DFT results

monoclinic Ta3LaO9 [No. 11] was studied in derived from HSE06, and from the study of self-trapping (r2SCAN, with the carrier's self-interaction removed), with any spin-orbit correction, where its calculated separation of the self-trapped hole level from the CBM (any SOC correction included in the gap) equals 2.24 eV.
Within DFT-r2SCAN, Ga2Ge2O7 [P-1] is found to have a density ρ of 6.25 g/cm^3, an energy above the convex hull of competing phases of 32 meV/atom and a cohesive energy of 4.94 eV per atom.
tetragonal Ti3Ge2Si2Se [No. 119] was studied in DFT-r2SCAN, where its density ρ equals 5.57 g/cm^3, its energy above the convex hull of competing phases equals 55 meV/atom, its cohesive energy equals 4.89 eV per atom and its total density of states (TDOS) at E_F equals 0.30 per eV per atom.
Na3Au [Cmcm] was studied in r2SCAN+rVV10, where its magnetization M equals 0.00 μB per atom.
Sn3Ge3N8 [R-3m] was studied in DFT-r2SCAN, where its heat of formation equals 0.11 eV per atom.
Within DFT-r2SCAN, cubic VThN3 [No. 221] is found to have a density ρ of 9.48 g/cm^3, an energy above the convex hull of competing phases of 107 meV/atom, a cohesive energy of 6.38 eV per atom and a total density of states (TDOS) at E_F of 0.16 per eV per atom.
The (100) surface of Ca3AsN [Pnma] was studied in DFT-r2SCAN, where its IP equals 2.05 eV.
OsSiTe [Pmn21] was studied in r2SCAN+rVV10, where its atomic volume equals 18.7 A^3/atom.
The (01-11) surface of trigonal niobium hemicarbide [No. 164] was studied in DFT-r2SCAN, where its work function φ equals 4.33 eV.
Within r2SCAN+rVV10, trigonal Ba2SF2 [No. 164] is found to have a magnetization M of 0.00 μB per atom.
Within DFT-r2SCAN, the (210) surface of orthorhombic MnAs2 [No. 58] is found to have a work function φ of 5.10 eV.
Within DFT-r2SCAN, the (10-10) surface of rhombohedral WScN3 [No. 161] is found to have a surface energy per unit area of 1.75 J m-2.
hexagonal Ga4Ti7B8 [No. 187] was studied in DFT-r2SCAN, where its heat of formation equals -0.85 eV per atom.
Within r2SCAN+rVV10, monoclinic Mo3Ga2Cs3Te7 [No. 12] is found to have a mean surface energy of the equilibrium morphology of 0.28 J m-2, a percentage of total facet area from the dominant form in the equilibrium morphology of 34 %, a flatness of the equilibrium crystal shape of 1.23, an elongation of the crystal's equilibrium form of 1.94, an ECS sphericity of 0.87 and a formation energy at a particle size of 5 nm of -0.615 eV per atom.
Within DFT-r2SCAN, tetragonal Hf4N5 [No. 87] is found to have a density ρ of 11.53 g/cm^3, an energy above the convex hull of competing phases of 32 meV/atom, a cohesive energy of 7.34 eV per atom and a total density of states (TDOS) at E_F of 0.16 per eV per atom.
Within DFT-r2SCAN, tetragonal HfScGe [No. 129] is found to have a G of 54 GPa and an elastic modulus (E) of 138 GPa.
cubic InIrSb [No. 216] was studied in DFT-r2SCAN, where its magnetization M equals 0.00 μB per atom.
Within r2SCAN+rVV10, AgCd2AlTe4 [I-42m] is found to have an elongation of the crystal's equilibrium form of 1, a flatness of the equilibrium crystal shape of 1, a percentage of total facet area from the dominant form in the equilibrium morphology of 44 %, a mean surface energy of the equilibrium morphology of 0.42 J m-2, a formation energy at a particle size of 5 nm of -0.347 eV per atom and an ECS sphericity of 0.94.
Within DFT-r2SCAN, the (10-17) surface of rhombohedral Th2NS [No. 166] is found to have a work function φ of 2.67 eV.
Within r2SCAN+rVV10, monoclinic BiBa3O5 [No. 8] is found to have a B_0 of 69 GPa.
Within DFT-r2SCAN, monoclinic Li2As7Te12 [No. 12] is found to have a heat of formation of -0.12 eV per atom.
Within DFT-r2SCAN, tetragonal Ti2MnNdO6 [No. 137] is found to have a G of 95 GPa and an elastic modulus (E) of 247 GPa.
orthorhombic CoSc3Si2 [No. 62] was studied in DFT-r2SCAN, where its B_0 equals 87 GPa.
Within r2SCAN+rVV10, rhombohedral bismuth antimonide [No. 160] is found to have an energy barrier for interlayer sliding of 13.17 meV/Å^2 and an interlayer sliding barrier (at the harder gap if there are two) of 13.17 meV/Å^2.
Within DFT-r2SCAN, the (30-32) surface of hexagonal Hf2YB6 [No. 191] is found to have a work function φ of 3.53 eV.
Within DFT-r2SCAN, tetragonal Mn2AsTe [No. 122] is found to have a B_0 of 51 GPa.
Within DFT-r2SCAN, the (001) surface of orthorhombic CdK2H4 [No. 62] is found to have an IP of 4.43 eV.
Within DFT-r2SCAN, orthorhombic Mo5O2S8 [No. 63] is found to have an atomic volume of 18.1 A^3/atom.
The (0001) surface of trigonal Hf2CsP3 [No. 164] (alternative slab cut) was studied in r2SCAN+rVV10, where its surface energy per unit area equals 1.11 J m-2.
Within r2SCAN+rVV10, tetragonal BiSn2Sr [No. 123] is found to have an atomic volume of 29.5 A^3/atom.
Within r2SCAN+U, tetragonal VFeLiO4 [No. 95] is found to have a density ρ of 4.19 g/cm^3 and an energy above the convex hull of competing phases of 43 meV/atom.
Within DFT-r2SCAN, a neutral Co-site vacancy in monoclinic Ir3CoTc6 [No. 11] is found to have a change in total supercell magnetisation on introducing a vacancy of 0.58 μB.